Computed values

NaSb (space group P21/c, no. 14) by r2SCAN+rVV10 => mass per unit volume 4.12 g/cm^3, energy above the lowest-energy combination of other phases -30 meV atom⁻¹, E_coh 2.40 eV per atom; vs measured: density = 4.03 g/cm³ (monoclinic, calculated from crystal structure)
In3AsSe3 (space group R3m, no. 160), V_Se× by r2SCANh => net moment change per monovacancy (ΔM_vac) 0.00 μB
ScY2N3 (space group P-3m1, no. 164) by r2SCANh => ΔH_f -2.0 eV per atom
InCu2Se3 (space group Cc, no. 9) by r2SCAN+rVV10 => bulk modulus B_0 69 GPa
GaAu2Te3 (space group Cc, no. 9), (101) surface plane by learned potential, on a structure that it relaxed and DFT didn't => E_ads of OH (MLIP energy and geometry, no DFT relaxation) 0.25 eV
NaRhBi (space group P4/nmm) by r2SCAN meta-GGA => volume per atom 23 Å^3/atom
RuIn31Te16Se32 (space group Cm, no. 8) by r2SCAN+rVV10 => calculated energy gap 0.8 eV
Sn2ZnMgAs4 (space group I-4, no. 82), Ag_Zn by the study of a defect (r2SCAN+rVV10, against HSE06's band edges) => ΔH_f of the defect at E_F = E_VBM + E_g/2 in its most favorable growth limit 0.69 eV
Rh3ZrB (space group Pm-3m, no. 221) by r2SCAN meta-GGA => volume per atom 14 Å^3/atom
CdIn2S4 (space group Fd-3m) by r2SCAN+rVV10 => ΔH_f -0.8 eV per atom
LiCuGa (space group P63/mmc) by r2SCAN meta-GGA => ΔH_f -0.2 eV per atom
β-Mo2HfO8 by r2SCAN+rVV10 => electron effective mass 2.13 mₑ
In20YLa11O48 (space group F222, no. 22) by HSE06 hybrid DFT => net magnetic moment μ 0.0 μB/atom
HfZrTc2 (space group Fm-3m) by r2SCAN+rVV10 => net magnetic moment μ 0.0 μB/atom
TaBaK5P4 (space group Cc, no. 9) by the study of doping limits (r2SCAN, against HSE06's band edges) => depth of the n-type pinning level below the bottom of the conduction band 0.234 eV, p-type pinning level E_pin − E_VBM 0.12 eV
PdBaF4 (space group I4/mcm, no. 140) by HSE06 hybrid DFT => ΔH_f -2.8 eV per atom
Pb3Na2S4 (space group R-3m, no. 166) by HSE06 hybrid DFT => calculated energy gap 1.5 eV
ZrHf2N2 (space group R-3m, no. 166), (01-15) surface plane by RPBE => DFT (RPBE) adsorption energy for H* -1.22 eV
Na2Ge3P3 (space group C2/m, no. 12) by r2SCAN meta-GGA => calculated energy gap 1.4 eV
Tl2CN2 (space group P-1, no. 2) by r2SCAN+rVV10 => layer exfoliation energy 21.2 meV/Å^2
Mn4LiO8 (space group Cm, no. 8) by r2SCAN+U => net magnetic moment μ 0.0 μB/atom
AuSi29N40 (space group P1, no. 1) by r2SCAN meta-GGA => bulk modulus B_0 238 GPa
delafossite RhCuO2, (10-11) surface plane by r2SCAN meta-GGA => E_surf 1.7 J/m^2
LiGe3SbTe5 (space group R3m, no. 160) by r2SCAN meta-GGA => mass per unit volume 5.82 g/cm^3, E_coh 2.92 eV per atom